Task: estimate the HSE06 ΔSCF on r2SCAN+rVV10 geometries result for an N atom (bonded to H, C and Si, and to Ga of the surface) of intact adsorbed SiH2(NHtBu)2 on am-InGaZnO4 with a surface OH concentration of 6.9 per nm² (coverage 0.43 per nm²) (remark: not checked against measurements; one small patch, and a learned potential made the glass; the surface is metastable, as it has a lower form; a bond of the surface opens).
Answer: core-level N 1s binding-energy shift (relative to N bonded to H, C and Si in gaseous SiH2(NHtBu)2) 0.18 eV

Q: What does a mean-field microkinetic model on optB88-vdW//rev-vdW-DF2 (worse than guessing on published processes) give for the thermal Cu(dmap)2/O2/NH3 ALD process for Cu on Cu(111) (doses: 10 Pa for 2 s then 100 Pa for 10 s then 100 Pa for 10 s, with 5 s purges, dmap: 1-dimethylamino-2-propoxide) (remark: this model missed its lab check; deposition by the precursor itself is probably false at low temperatures; the precursor already loosens a ligand as it lands; the model has no sink for the precursor's carbon, so any that stays limits growth; saturation is unsure, as dense layers rebuild the surface; no growth of Cu, with solid CuO favoured; that may be false, as this functional puts deposition too far uphill)?
A: The net Cu atom uptake per ALD cycle at 100 °C is 0.00 atoms/nm².

Q: What does ωB97M-V/SMD//B3LYP-D4 give for the fourth transition state in the aqueous cleavage of the Si-N bond of Si(CH3)(NH2)2-NHSiH3 (a cluster model of SiCN) by HF with H3PO4 (3 further explicit waters, etchant at 1 mol/L, its parts already together, associative path; at this point: Si-N breaks)?
A: The Wiberg bond index of the Si–N bond to the leaving group is 0.14, the IAO charge on the central Si atom is 1.74 e and the IAO charge on the leaving N is -0.99 e.

Task: estimate the rev-vdW-DF2 result for the reaction Ta(CH3)3Cl2* → Ta(CH3)3Cl* + Cl* on Si-terminated TaSi2(10-12) precovered with 7.9 Cl per nm² (1.53 nm² cell) (remark: this method missed its lab check on clean surfaces' barriers; the surface itself rearranges; the layer rearranges into a lower form than its reference; the layer has a lower arrangement that the search missed; counts from the reactant's rearranged layer; the top may be too high, as its layer is in a higher form than the reactant's; may include a further rebuilding of the surface; no saddle was found on the path).
Answer: activation energy along the proposed path, from the adsorbed reactant 1.21 eV

Task: estimate the r²SCAN result for the 60 Ga atoms in amorphous gallium zinc oxide with an atomic Ga:Zn ratio of 5:1 (defect-free, quenched sample 3) (remark: such values missed their lab check; a learned potential made the glass).
Answer: average magnitude of the ⁷¹Ga quadrupole coupling constant C_Q over all Ga atoms 17.8 MHz, magnitude of the ⁷¹Ga quadrupole coupling constant C_Q averaged over the 38 atoms with 4 O nearest neighbors 18.5 MHz and magnitude of the ⁷¹Ga quadrupole coupling constant C_Q averaged over the 20 atoms with 5 O nearest neighbors 17.0 MHz

Q: What does optB86b-vdW on r2SCAN geometries give for dissolved Ta in IrO2 (space group P42/mnm) (rich limits set by the pure elements or spontaneous vacancies, ignoring other compounds) (remark: the same calculation in r2SCAN missed its lab check; this route is in doubt)?
A: The activation energy for Ir-vacancy-mediated diffusion at equilibrium under Ir-rich conditions, referenced to the most stable site is 7.28 eV and the activation energy for Ir-vacancy-mediated diffusion at equilibrium under O-rich conditions, referenced to the most stable site is 4.45 eV.

Q: What does ωB97X-D3(BJ) give for the gas-phase conversion of SiH2ClN(CH3)2 to SiHCl2N(CH3)2 via protonolysis by HCl with release of H2?
A: The ΔS_r(T = 298 K, P = 1 bar) is -19.6 J/(mol K) and the ΔZPVE from reactants to products is -8.4 kJ/mol.

Task: estimate the RPBE result for a single Au adatom on Al(111) under 1.5% of biaxial tension (remark: the same calculation in r2SCAN+rVV10 missed its lab check on metal adatoms).
Answer: energy change on adsorbing an isolated atom on the surface (negative if bound) -2.964 eV

Q: What does transition-state theory on HSE06-D3(BJ) on r2SCAN+rVV10 geometries give for one F atom on free-standing monolayer 1H-WSe2 with two Se vacancies, one in each face and as close as they can be (remark: not checked against measurements; bonds of the sheet break open; only between two bound sites, not for getting free; leaving the opening costs more; rough, by a factor of ten or more; no tunnelling)?
A: The log10 of the hopping rate in 1/s over the barrier through the sheet, from the landing position at 25 °C is -21.8 and the log10 of the hopping rate in 1/s over the barrier through the sheet, from the landing position at 400 °C is -2.5.

Q: What does rev-vdW-DF2 give for H2O2 adsorbed on Rh(111) precovered with 1.3 hfac per nm² (1.57 nm² cell, hfac: hexafluoroacetylacetonate) (remark: an adsorbed state may be short-lived)?
A: The shortest interfacial O–Rh bond, adsorbate O to surface Rh is 2.13 Å, the largest O-H bond length inside the adsorbate is 1.02 Å and the oxygen–oxygen bond length in the adsorbate is 1.49 Å.

Q: What does LDA give for polar orthorhombic (Pca21) Hf0.5Zr0.5O2 with Mg on 3.12% of the cation sites, compensating vacancies on 1.56% of the O sites and uncompensated vacancies on 1.56% of the O sites (stress-free, one quasi-random Zr16Hf15MgO62 cell, uniform polarization reversal with oxygen crossing the cation planes, through Pbcm) (remark: the same calculation in r2SCAN+rVV10 missed its lab check; real films switch at far lower fields)?
A: The intrinsic switching field from the maximum slope of the energy path, forward is 16.0 MV/cm and the ideal coercive field from the steepest point of the switching energy profile, backward is 15.3 MV/cm.

Q: What does r2SCAN+rVV10 give for the reaction Ga-O + NH3 → Ga-NH2 + H-O of one molecule with one Ga-O bond in a-Ga2O3 (at one 1.88 Å bond picked as typical, with the attacked Ga bonded to 4 O, and the leaving O to 3 Ga at angles of 123° and 136° to the bond) (remark: barely checked against measurements; a learned potential made the glass; other bonds change too; probably about 0.2 eV too low, to judge by coupled cluster on molecules; the search is unsure in glasses with a metal; includes the molecule's move from another atom, where it may react more easily; the attacked bond doesn't fully break)?
A: The barrier height from the molecule's lowest-energy configuration adjacent to the bond is 1.50 eV.

Q: What does HSE06 on r2SCAN geometries give for an O atom (bonded to 2 In and 2 Zn; 3.10 Å from the defect) at an O vacancy holding two H (charge 0; as two H on metals; the missing O was bonded to 2 In and 1 Zn; nearest metals Zn at 2.0 Å, In at 2.2 Å, In at 2.5 Å, Zn at 2.7 Å and In at 3.5 Å) in amorphous In-Zn oxide (In:Zn = 5:1) (remark: such values missed their lab check; a learned potential made the glass; includes a lasting rearrangement of the glass)?
A: The C_Q (e²qQ/h) of ¹⁷O is -3.98 MHz.

Task: estimate the DD-PBE0 on HSE06 geometries result for an Os_Al center in w-AlN (charge +2, spin 1/2, about Cs symmetry).
Answer: summed spin population Σρ(Al) 0.07 electrons, summed spin population Σρ(N) 0.28 electrons and summed spin population Σρ(Os) 0.66 electrons

Q: What does r²SCAN give for Hf at the Σ11 (113)[1-10] symmetric tilt grain boundary in fcc Ir (most stable site, one solute atom per 0.86 nm²)?
A: The distance between the hafnium solute and its closest iridium neighbor is 2.75 Å, the Bader charge of the Hf solute is 1.88 e and the Voronoi volume V_V of solute Hf is 15.5 Å³.

Q: What does PBEsol + non-self-consistent spin-orbit coupling on rescaled r2SCAN geometries give for AuAl2 (space group Fm-3m) (remark: not checked against measurements)?
A: The bulk ballistic G/A along [1-10] (T = 300 K) is 0.666 ×10¹⁵ S/m².

Q: What does PBE0-D3(BJ)/SMD//B3LYP-D4 give for the aqueous cleavage of the Si-O bond of Si(OSiH3)(OH)2-OSiH3 (a cluster model of SiO2) by H3PO4 with H3O⁺ (3 further explicit waters, etchant at 1 mol/L, its parts already together, associative path) (remark: this method missed its lab check; the change with temperature is unreliable)?
A: The log10 of the per-bond transition state theory rate in s⁻¹ at 80 °C with 1 M preformed etchant complex is 0.3 and the log10 of the per-bond transition state theory rate in s⁻¹ at 160 °C with 1 M preformed etchant complex is 0.5.

Task: estimate the ωB97M-V//ωB97X-D3(BJ) result for the gas-phase dissociative ionization e⁻ + ScEt3 → ScEt2⁺ (rearranged) + C2H5 + 2 e⁻ (remark: not checked against measurements).
Answer: minimum energy thermochemically required for the reaction at 0 K 8.17 eV

Q: What does PBE0-D3(BJ)//ωB97X-D3(BJ) give for the gas-phase ligand exchange Mo((CH3)3CN)2(N(CH3)2)2 + AlH(CH3)2 → MoH((CH3)3CN)2(N(CH3)2) + Al(N(CH3)2)(CH3)2 (remark: not checked against measurements)?
A: The 298 K reaction enthalpy is -36.2 kJ/mol.

Task: estimate the HSE06 result for interstitial H near the interface of amorphous Y2O3 on amorphous SiO2 (3.9 Å into the amorphous SiO2 from interface 1, bonded to 1 O at charge +1, bonded to 1 Si at charge -1) (remark: one site in one model; this method missed its lab check).
Answer: Fermi contact coupling of 1H at the atom carrying the most spin, charge state 0 1455.2 MHz

Task: estimate the PBEsol ΔSCF on r2SCAN+rVV10 geometries result for an O atom (in C9H21O3Ti; bonded to C and Ti) of reacted Ti(OiPr)4 (split into C9H21O3Ti (on O and Zr) and C3H7O (on Zr)) on bare (-111) surface of monoclinic ZrO2 (coverage 0.56 per nm²) (remark: its lab check passed, but had no case like this; other products may be lower).
Answer: E_B(O 1s) (adsorbate-free surface E_vac = 0, calibrated to one experimental line) 536.64 eV and oxygen 1s core-electron binding energy shift (ΔCEBE) from the same level in the substrate 1.30 eV

Task: estimate the r²SCAN result for SiC (space group F-43m) (in compression along [110], other stresses relaxed) (remark: past the first instability in r2SCAN).
Answer: Si-C bond length (most elongated or least shortened bond) under a compressive strain of 14% 1.859 Å, Si-C bond length (most elongated or least shortened bond) under a compressive strain of 16% 1.852 Å, Si-C bond length (most elongated or least shortened bond) under a compressive strain of 18% 1.846 Å, Si-C bond length (most elongated or least shortened bond) under a compressive strain of 20% 1.842 Å, Si-C bond length (most elongated or least shortened bond) under a compressive strain of 20.8% 1.842 Å and Si-C bond length (most elongated or least shortened bond) under a compressive strain of 22% 1.843 Å

Task: estimate the HSE06 on r2SCAN geometries result for an O atom (bonded to 2 In and 2 Zn; 3.92 Å from the defect) at an O vacancy (charge 0; the missing O was bonded to 5 Zn; nearest metals Zn at 1.7 Å, Zn at 1.8 Å, Zn at 2.0 Å, Zn at 2.1 Å and Zn at 2.5 Å) in amorphous indium zinc oxide with an atomic In:Zn ratio of 1:2 (remark: such values missed their lab check; a learned potential made the glass; it may ionize in a larger cell; the sign means little, as η is near 1).
Answer: C_Q (e²qQ/h) of ¹⁷O 0.78 MHz

Task: estimate the harmonic transition-state theory on optB88-vdW//rev-vdW-DF2 result for *O3 → *O2 + *O on Ru(0001) predosed with chlorine to 5.9 atoms nm⁻² (1.02 nm² cell) (remark: the same calculation in rev-vdW-DF2 missed its lab check on clean surfaces' barriers; an adsorbed state may be short-lived; it may split as it lands; no saddle, as the path falls straight to the products).
Answer: 200 °C forward rate constant, log10(k/s⁻¹) 13.0, 300 °C forward rate constant, log10(k/s⁻¹) 13.1 and 400 °C forward rate constant, log10(k/s⁻¹) 13.1

Q: What does DD-r2SCAN give for a Sb_Hf center in HfZrO4 (space group Pc) (net spin 1 μB at charge -2 and 0 μB at charge -3, in a metastable form at charge -2) (remark: one charge is never the lowest (negative U); the same atoms are lower as another defect; such barriers missed their lab check, and real ones can be far lower)?
A: The E_b (Marcus), electron capture, q = -2 is 0.03 eV.

Q: What does CCSD(T)//ωB97X-D3(BJ) give for the gas-phase dissociative ionization e⁻ + InF3(NHMe2) → InF3 + HNMe2⁺ + 2 e⁻ (remark: not checked against measurements)?
A: The minimum energy thermochemically required for the reaction at 0 K is 10.01 eV.

Q: What does DD-PBE0 on HSE06 geometries give for Tc on Ti's site in rutile TiO2 (space group P42/mnm) (charge +1, spin 1, about C2 symmetry, nucleus: O with 2 Ti at 1.95 to 1.96 Å and 1 Tc at 1.99 Å, 1.99 Å from the atom with the most spin, mean of 2 alike)?
A: The Fermi contact hyperfine coupling a_iso of ¹⁷O is -0.75 MHz, the uniaxial hyperfine constant b of the oxygen-17 nucleus (A∥ = a + 2b) is 3.68 MHz and the ∫(ρ↑ − ρ↓) dV over the atom's Voronoi cell is 0.091 electrons.

Task: estimate the PBEsol on r2SCAN geometries result for the recoil ejection of AlF2 from the surface of fluorinated α-Al2O3 (0001) with terminal and bridging F coverages of 5.1 and 5.1 nm⁻² (kick along the outward normal to the group AlF2 as a whole with ligands that it shared with its neighbours, which has 2 Al-O and 2 F-Al bonds to the surface and whose Al lies 1.61 Å below the highest atom, 1.37 nm² cell at 0 K) (remark: not checked against measurements).
Answer: unrelaxed removal energy of neutral AlF2 (all atoms fixed) 10.41 eV

Task: estimate the rev-vdW-DF2 result for decomposition of SiH3CH3* to SiH2CH3* + H* on Co/Si-terminated CoSi(100) preloaded with 1.9 (Cp)/nm² (1.56 nm² cell) (remark: this method missed its lab check on clean surfaces' barriers; the clean surface's cell may differ in width).
Answer: transition-state destabilization relative to the clean surface, both energies referenced to the gas (positive = less stable) -0.06 eV

Task: estimate the RPBE ΔSCF on r2SCAN+rVV10 geometries result for a surface Ti atom (bonded to 9 Ti, and to N and C of the adsorbate; 0.3 Å above the adsorbate-free surface's top heavy atom) beside reacted SiMe3(NMe2) (split into C5H14NSi (on Ti) and H (on Ti)) on clean (0001) surface of titanium (coverage 0.84 per nm²) (remark: its lab check passed, but had no case like this; other products may be lower).
Answer: Ti 2p3/2 core-level binding energy (CLBE, Fermi-level reference, aligned to one measured peak) 453.86 eV and titanium 2p3/2 core-electron binding energy shift (ΔCEBE) from the same level in the substrate 0.13 eV

Q: What does rev-vdW-DF2 give for MoO2Br2* → MoO2Br* + Br* on Mo(110) precovered with 10.7 CO/nm² (1.12 nm² cell) (remark: this method missed its lab check on clean surfaces' barriers; the saddle has no imaginary mode on a rigid slab; any barrier to entering the layer is left out)?
A: The transition-state energy relative to the gas-phase reactant is -0.88 eV.

Q: What does ωB97X-D3(BJ) give for the gas-phase conversion of ReF6 to Re(HCOO)F5 via protonolysis by HCOOH with release of HF?
A: The ΔS_r(T = 298 K, P = 1 bar) is -39.6 J/(mol K) and the ΔZPVE from reactants to products is -0.6 kJ/mol.